N on O's site with added H near the interface of amorphous HfO2 on amorphous In2O3, 5.5 Å into the amorphous In2O3 from interface 1 by DFT-HSE06 (remark: one site in one model; one charge is only metastable; the glass itself may hold the carrier; the passivant doesn't stay bonded at the defect; includes a wider rearrangement of the stack; an unsure charge correction; this method missed its lab check) → E(+4/+2) − EV, with EV of amorphous In₂O₃ 2.74 eV